Computed values

| compound | symmetry | case | functional | result |
|---|---|---|---|---|
| ZrAgNi4 | F-43m, #216 | - | vdW-DF-C09 | D(E) averaged from about 0.2 eV below to about 0.2 eV above E_F 0.667 states/eV per atom |
| B19 VPt | Pmma, #51 | - | r2SCAN meta-GGA | D(E) averaged from about 0.2 eV below to about 0.2 eV above E_F 0.965 states/eV per atom; average band velocity magnitude at E_F 3.274 10⁵ m/s |
| InB3As2SbP | Pm, #6 | - | WC | D(E) averaged from about 0.2 eV below to about 0.2 eV above E_F 0.226 states/eV per atom |
| β-WB | - | +2.4% [010] uniaxial strain, lateral dimensions fixed | DFT-LDA | D(E) averaged from about 0.2 eV below to about 0.2 eV above E_F 0.426 states/eV per atom; average band velocity magnitude at E_F 6.415 10⁵ m/s |
| Ta2Se | P4/nmm, #129 | +1.6% strain applied along the [100] axis | r2SCAN+D3(BJ) | D(E) averaged from about 0.2 eV below to about 0.2 eV above E_F 0.571 states/eV per atom; E(ε) − E(0) 2.866 meV per atom; σ (uniaxial, tension positive) 3.055 GPa |
| Sc3N2 | P-3m1, #164 | biaxial ε_∥ = +0.5%, (0001) plane | rSCAN | D(E) averaged from about 0.2 eV below to about 0.2 eV above E_F 0.320 states/eV per atom |
| Zr2Se | P63/mmc, #194 | biaxial ε_∥ = +1%, (11-20) plane | HSE06 hybrid DFT | D(E) averaged from about 0.2 eV below to about 0.2 eV above E_F 0.421 states/eV per atom; E(ε) − E(0) 2.695 meV per atom; mean in-plane stress (negative in compression) 2.155 GPa |
| Ta2Ru2PtCo3 | C2/m, #12 | - | r2SCAN+SOC | D(E) averaged from about 0.2 eV below to about 0.2 eV above E_F 0.801 states/eV per atom |